Simulation summary

We ran HSE06 on r²SCAN geometries on an O atom (bonded to 1 In, 1 Ga and 2 Zn; 2.92 Å from the defect) at interstitial H (charge +1; as a hydroxyl; nearest metals Zn at 2.5 Å, In at 2.6 Å, In at 2.6 Å, In at 2.7 Å and Ga at 2.9 Å) in amorphous InGaZnO4 of low density (5.53 g/cm³) (remark: such values missed their lab check; a learned potential made the glass; the sign means little, as η is near 1) and found that its electric quadrupole coupling constant C_Q of the O-17 nucleus is 2.95 MHz. When the reaction CH3C(CH)CH3* → CH3C(C)CH3* + H* on Ni(111) is calculated with optB88-vdW//rev-vdW-DF2 (remark: the same calculation in rev-vdW-DF2 missed its lab check), the reaction barrier measured from the adsorbed reactant is 0.28 eV. When gas-phase CuHF fragmenting into CuF and atomic hydrogen is calculated with ωB97M-V//ωB97X-D3(BJ) (remark: not checked against measurements), the energy required to break the bond at T = 0 K is 1.89 eV. When Si(111) with one H on every top Si atom after H→Cl exchange of 5.2 per nm² (1.15 nm² surface cell) is calculated with rev-vdW-DF2//r²SCAN+rVV10 (remark: r2SCAN+rVV10 missed its lab check on level shifts), the vacuum level shift relative to the unmodified surface, referenced to the electrostatic potential deep in the slab is 0.86 eV. When MoO2Cl2 adsorbed on a full inhibitor layer of butylphosphonic acid (bound by BuPO3H2 + OH* → PC4H10O3* + H2O; 3.3 per nm²), less one molecule per cell, on a-HfO2 (6.7 OH/nm²) (1.19 nm² supercell) is calculated with optB88-vdW//r²SCAN+rVV10 (remark: not checked against measurements; one patch of a glass that a learned potential made), the adsorption energy for molecular (undissociated) adsorption, negative if favorable is -1.07 eV. When the reaction CHNH* → CH* + NH* on Al-terminated Al3Ti(110) is calculated with r²SCAN+rVV10//rev-vdW-DF2 (remark: not checked against measurements), the reaction energy with each species adsorbed separately is -1.26 eV. When inward diffusion of H at the Al(111) surface (2.0 H atoms/nm², from its most stable site up to 2.15 Å deep to that 2.15 to 4.3 Å deep) is calculated with rev-vdW-DF2, the ZPE-uncorrected overall barrier is 0.26 eV, the shift in activation energy due to zero-point vibrations is -0.01 eV and the attempt frequency at 300 °C is 8.3e+12 s⁻¹. When the first transition state in the aqueous oxidation of the Si-H bond of Si(OSiH3)2(SiH3)-H (a cluster model of silicon's native oxide) by peracetic acid (3 further explicit waters, etchant at 1 mol/L, multistep oxidation; at this point: Si-O forms and 2 H transfers) is calculated with ωB97M-V/SMD//B3LYP-D4, the WBI of the Si–H bond to the leaving group is 0.85, the IAO net charge q(Si) of the central atom is 1.19 e, the charge of the departing H atom in the intrinsic atomic orbital basis is -0.19 e and the Wiberg bond index of the forming Si–O bond is 0.39. When adsorbed MoBr2 + adsorbed H → adsorbed MoBr + adsorbed HBr on Si-terminated tetragonal MoSi2(112) is calculated with rev-vdW-DF2, the stretched Mo-Br bond length in the TS geometry (bond breaking) is 3.69 Å, the forming Br-H bond distance at the TS is 1.51 Å, the abs(ν_imag) at the TS, rigid slab is 27 1/cm, the q_ads(TS), net Bader charge is -0.14 e and the ZPE difference between transition state and initial state is -0.06 eV. When Ta/N co-substituted tetragonal HfO2 of space group P42/nmc, with Ta on 6.25% of cation sites and N on 3.12% of anion sites (cell and ions relaxed to zero stress, single Hf30Ta2O62N2 SQS cell) is calculated with DFT-r2SCAN (remark: not checked against measurements; the tetragonal cell is distorted, and is tetragonal only on average), the ⟨ε∞⟩ is 4.79. When one Ar atom in Si40O40N18C10H14 model of amorphous SiOCN with 11 at.% hydrogen (at the limiting constriction of one cell, ringed by 9 Si, 2 C, 4 N and 3 O atoms, centre 1.92 Å from the nearest atom of the unperturbed matrix, nearest contact Ar–H at 2.41 Å) is calculated with transition-state theory on r²SCAN+rVV10 (remark: not checked against measurements; the glass is a bond-switching model; may hold only below about 10^5 Pa; uncertain by an order of magnitude or more; a real film may be far more permeable), the decadic logarithm of the gas permeability coefficient in mol·m⁻¹·s⁻¹·Pa⁻¹ for that cell at infinite dilution and 25 °C is -34.8. When an In atom (bonded to 5 O; to 6 O without the defect; 2.50 Å from the defect) at an O vacancy (charge 0; the missing O was bonded to 3 In and 1 Ga; nearest metals Ga at 1.8 Å, In at 1.8 Å, In at 2.2 Å, In at 2.5 Å and Ga at 3.3 Å) in amorphous In-Ga oxide (In:Ga = 1:1) is calculated with DFT-r2SCAN (remark: such values missed their lab check, which had only other elements; a learned potential made the glass), the ¹¹⁵In quadrupole coupling C_Q (eQV_zz/h) is -53 MHz and the quadrupolar asymmetry is 0.88. When the reaction MoCl5 → MoCl4* + Cl* at a full inhibitor layer of (dimethylamino)dimethyl(octyl)silane (bound by SiMe2(nOct)(NMe2) → SiC11H26N* + CH3*; 1.3 per nm²), less one molecule per cell, on W(110) (clean surface) (1.48 nm² supercell, gas pressure 10 Pa) is calculated with transition-state theory on r²SCAN+rVV10 (remark: not checked against measurements; from a constrained structure, not a true saddle; other bonds change too; the inhibitors move aside, over an unknown barrier; with estimated vibrations), the Arrhenius activation energy for reaction from the adsorbed state (400 °C) is 0.52 eV, the log₁₀ of the Arrhenius prefactor for the surface reaction starting from the adsorbed state, in s⁻¹, at 400 °C is 13.2, the log10 of the first-order rate constant for reaction of the adsorbed species, in s⁻¹, at 400 °C is 9.3, the log kb (base 10, backward reaction, s⁻¹) at 400 °C is 7.5 and the log₁₀ of the forward reaction rate per surface site (s⁻¹) at 400 °C, back reaction ignored is 4.1. We ran PBE0-D3(BJ)/SMD//B3LYP-D4 with 12 explicit outer waters on the aqueous half-reaction [CuBr(H2O)4]⁺ + e⁻ ⇌ [CuBr(H2O)3] + H2O (remark: the method's mean absolute error on like measurements is 0.19 V) and found that its standard reduction potential on the SHE scale is 0.46 V. When a defect pair of C incorporated on the N sublattice and P incorporated on the Si sublattice in β-N4Si3 (charge -1, spin 1/2, on the N site with 3 Si at a mean 1.74 Å, about Cs symmetry, nucleus: Si with 4 N at 1.74 to 1.77 Å, 3.02 Å from the atom with the most spin) is calculated with DFT-HSE06 (remark: this charge is never the stable one; the isotropic part lacks core polarization), the ²⁹Si principal hyperfine coupling constant (smallest in magnitude) is -28.5 MHz, the ²⁹Si principal hyperfine coupling constant (intermediate in magnitude) is -28.6 MHz and the silicon-29 hyperfine interaction along the principal axis of strongest coupling is -32.5 MHz. When a Si atom (bonded to 3 O at 1.61 to 1.64 Å and 1 N at 1.71 Å; bonded to the added N; 3.2 Å into the amorphous SiO2 from the interface) at a Si dangling bond (backed by three O) with added NH2 (charge 0; 2.7 Å into the amorphous SiO2 from the interface) in a stack of SiO2/Si(001) stack is calculated with DFT-HSE06 (remark: one small model of the interface), the Si IAO charge (ground state) is 1.76 e. We ran DFT-PBEsol on perovskite SrTiO3 with 1 Sr replaced by Ba in a supercell of 4 formula units ((001) film at +1% biaxial strain, space group Pmm2, pseudocubic axes a ≤ b) (remark: the same calculation in PBEsol on the r2SCAN+rVV10 structure missed its lab check; for one orientation of the dopants; its symmetry isn't settled) and found that its ε∞ along a is 5.87, its optical dielectric constant along the b axis is 5.87 and its ε^∞_cc is 6.23. We ran DFT-r2SCAN on a Hf atom (bonded to 6 O at 2.05 to 2.13 Å; 5.4 Å into the amorphous HfO2 from the electrode's outer plane) in a stack of amorphous HfO2 capacitor with TiN(001) electrodes (remark: one small model of the interface; the stack has a lower, rebuilt form) and found that its ground-state Bader charge of Hf is 2.69 e. When the aqueous cleavage of the Ta-N bond of TaO(OH)2-NHTaO(OH)2 (a cluster model of the oxidised surface of a nitride of Ta) by HO2⁻ (keeping its O-O bond) (3 added explicit waters, c(etchant) = 1 mol/L, via initial addition of the new group to the metal) is calculated with r²SCAN-D4/SMD//B3LYP-D4 (remark: this method missed its lab check; a lower path may exist; the metal has fewer neighbors than in many solids, so may react far more easily than its film; the metal may hold too few waters; ωB97M-V's barriers on metals are below measured ones; forms with a further bridge, which can be much lower, were left out), the Gibbs free energy barrier at 25 °C (largest rise from the reactants or any preceding minimum, including off-path minima) is 55.8 kJ mol⁻¹ and the per-bond log10 TST rate (rate in s⁻¹) for 1 M etchant at T = 25 °C is 3.0. When a surface O atom (bonded to Si, and to Hf of the adsorbate; 0.2 Å below the adsorbate-free surface's top heavy atom) beside the adsorbed product of the step O-Hf(C5H5)(NMe2)2* + H → O-Hf(C5H5)(NMe2)(NMeCH2)* + H2 (earlier: HfCp(NMe2)3 binds at O-H and loses NMe2 as HNMe2) on (101)-oriented α-cristobalite SiO2 with a single-silanol surface concentration of 4.9 × 10¹⁴ cm⁻² (at a coverage of 0.61/nm²) is calculated with r²SCAN+rVV10 (remark: the product may have lower forms), the O–Si bond length is 1.60 Å and the length of the O-Hf bond to the adsorbed species is 1.97 Å. We ran ωB97X-D3(BJ) on gaseous TaCl5(thf)⁺ (doublet, cation of: pentachloro(tetrahydrofuran)tantalum) and found that its stockholder (Hirshfeld) charge on Ta is 0.60 e, its lowest Hirshfeld partial charge on any Cl atom is -0.03 e, its most positive stockholder (Hirshfeld) charge of any Cl atom is 0.05 e, its Hirshfeld charge on the tetrahydrofuran ligand is 0.37 e, its Hirshfeld spin population ρ_spin(Ta) is 0.01 and its min. Hirshfeld spin on one Cl atom is 0.00. When the reaction CHCCH* → CHC* + CH* on Ru(10-11) is calculated with harmonic transition-state theory on optB88-vdW//rev-vdW-DF2 (remark: the same calculation in rev-vdW-DF2 missed its lab check on barriers; no saddle, as the path falls straight to the products), the decadic logarithm of the forward rate coefficient in s⁻¹ at 200 °C is 4.7, the decadic logarithm of the forward rate coefficient in s⁻¹ at 300 °C is 6.2, the decadic logarithm of the forward rate coefficient in s⁻¹ at 400 °C is 7.2 and the log₁₀(k_−1/s⁻¹), reverse step, per site with θ = 1 for each reacting adsorbate, T = 300 °C is -0.1. We ran ωB97X-D3(BJ) on gaseous SnMe3(CH2Ph)⁺ (doublet, cation of: (benzyl)trimethyltin) and found that its max. Hirshfeld spin population per Me ligand is 0.04 and its Hirshfeld spin population on the benzyl ligand is 0.84. We ran r²SCAN+rVV10 on rescaled PBEsol geometries on the In impurity on the (111) surface of Cu in #225 (with respect to substitutional In on a mid-terrace top-layer Cu site, unreconstructed stepped (332) surface with 11.7 Å wide terraces separated by close-packed, {111}-microfaceted B steps, one In every 7.6 Å along the step direction) (remark: not checked against measurements; sensitive to the k-mesh) and found that its site energy E_site of an impurity substituting for a host Cu atom in the step-edge row is -0.18 eV, its site energy E_site of an impurity substituting for an outermost-layer Cu atom at the bottom of the step is 0.79 eV, its site energy as a step-attached adatom (extra Cu atom referenced to the bulk) is 0.08 eV and its terrace adatom site energy E_site (bulk reference for the extra host Cu atom) is 0.59 eV.